First-principles data

amorphous InGaZnO₄ with 3.4 oxygen atoms per nm² of its clean surface exchanged for fluorine at 2 F per O, removal of one surface atom as InF3(g), 1.16 nm² cell by HSE06//r2SCAN+rVV10 (remark: not checked against measurements; a rebuilt layer, which a real surface needn't reach; an upper bound; one patch of a glass that a learned potential made) → E_removal (easiest site found, any ligands from the surface) 6.14 eV